Calculated properties

Task: estimate the rev-vdW-DF2 result for Pt in place of one Zr atom 1.1 Å below the Si-terminated ZrSi2(021) surface (axes c < a < b) (remark: this method missed its lab check on pure metals).
Answer: Pt-for-Zr substitution energy vs. solid platinum and zirconium 1.40 eV and E_seg (vs. equivalent site 4.6 Å deep, negative when this site is preferred) -1.35 eV